According to DFT (LDA), NiThLaN (Cmcm) has a cell volume per atom of 18.4 A^3/atom. At the r2SCAN+rVV10 level, RhKSe2 (R-3m) shows a calculated Eg^dir of 1.23 eV. According to DFT-r2SCAN, SrCuGa (Pnma) has an incompressibility of 50 GPa. According to DFT-r2SCAN, NaSr4GeSe4 (P-4) (no spin) has a volumetric mass density of 4.20 g cm⁻³ and an E_coh of 4.12 eV/atom. According to DFT-r2SCAN, MnCoOsAl (F-43m) has a volumetric mass density of 10.84 g cm⁻³, an energy above the convex hull of competing phases of 16 meV per atom, an E_coh of 5.25 eV/atom and a Fermi-level density of states of 0.42 per eV per atom. At the DFT-HSE06 level, KTlZn2(BO3)2 (P-1) shows a calculated Eg of 4.26 eV. At the DFT-HSE06 level, Zn2Mg5O7 (R-3m) shows a min[E_CB2(k) − E_CB1(k)] for k near the CBM (HSE06, up to 5 eV) of 1.61 eV. At the DFT-r2SCAN level, AlCuYLi (F-43m) shows an incompressibility of 75 GPa. According to r2SCAN+rVV10, Sn(OH)F (P212121) has an incompressibility of 15 GPa. According to the study of adsorption in HSE06+D4 (starting from r2SCAN's structures), the (100) surface of Sc5Si2Sb2 (Cmce) has an oxygen adsorption energy E_ads at the HSE06-D4 level of -2.33 eV. At the DFT-r2SCAN level, ordered Ga0.5Al0.5 (P4/nmm) shows a ΔEf of 0.09 eV/atom. According to DFT-r2SCAN, the Ga4Co3Mg9O9(0 0 1) surface (P4/mmm) has a specific surface energy of 0.47 J/m^2. According to r2SCAN+rVV10, PbSr3Se4 (Pm-3m) has a volumetric mass density of 5.43 g cm⁻³, an energy above the convex hull of competing phases of -1 meV per atom and an E_coh of 4.43 eV/atom. At the r2SCAN+rVV10 level, Te2Se (P-3m1) shows a cell volume per atom of 28.3 A^3/atom. At the DFT-r2SCAN level, AlGaYDyO6 (P-1) (remark: 4f levels left out) shows a calculated Eg of 5.89 eV. According to r2SCAN+U, NaSr8Cu3As7O32S (P1) has a cell volume per atom of 15.4 A^3/atom. At the DFT-r2SCAN level, Ru3Co3Y2B4 (P6/mmm) shows a rigidity modulus of 123 GPa and a modulus of elasticity of 311 GPa. At the DFT-r2SCAN level, Ga4NiSm (Cmcm) shows a rigidity modulus of 52 GPa and a modulus of elasticity of 132 GPa. At the r2SCAN+U level, ordered CaHf0.5Ti0.5O3 (R3) shows a net spin moment of 0.00 μB per atom. At the DFT-r2SCAN level, La2Sc3RuSn2 (P4/mmm) (remark: the magnetic order is undecided) shows a net spin moment of 0.18 μB per atom. According to DFT-r2SCAN, CuMoTi2 (P4/mmm) has a rigidity modulus of 40 GPa and a modulus of elasticity of 111 GPa. According to DFT-r2SCAN, Ba9MnSn9Ge8 (R3m) (remark: the magnetic order is undecided) has a largest local moment of 4.21 Bohr magnetons, a Js of 0.07 T and an energy advantage of parallel spin alignment over the best alternative arrangement of -3 meV per magnetic atom. According to DFT-HSE06, Sr2Ge4TeO12 (P4/nbm) has a calculated Eg of 4.09 eV. According to DFT-r2SCAN, ordered Ta0.5Nb0.5C (Fd-3m) has a rigidity modulus of 223 GPa and a modulus of elasticity of 544 GPa. According to r2SCAN+rVV10, InTeS (P21/c) has a volumetric mass density of 5.50 g cm⁻³, an energy above the convex hull of competing phases of 58 meV per atom and an E_coh of 3.24 eV/atom. At the DFT-r2SCAN level, NbSiO (Cmcm) shows a net spin moment of 0.00 μB per atom. According to DFT-r2SCAN, GaCo4Fe7 (P-1) has a calculated Eg of 0.00 eV. At the DFT-HSE06 level, Li2MnTe2 (P-3m1) shows a calculated Eg of 2.42 eV. At the DFT-r2SCAN level, Ni2Gd3B2N3 (I4/mmm) shows a cell volume per atom of 12.4 A^3/atom. According to RPBE, the (110) surface of YbNiH3 (Pm-3m) has a hydrogen adsorption energy calculated with the RPBE functional of -0.46 eV. At the RPBE level, the (001) surface of LuHf2IrGeAs (Pmmn) (slab: large) shows an oxygen adsorption energy calculated with the RPBE functional of 0.54 eV, a RPBE Ead(H2O) of -0.45 eV and a relative adsorption energy Ead(O) − Ead(H2O) at the RPBE level of 0.99 eV. According to the study of adsorption in HSE06 (starting from r2SCAN's structures), the (001) surface of FeTaO4 (P-421m) (slab: large) has a ΔE_ads(OH) at the HSE06 level of 1.40 eV.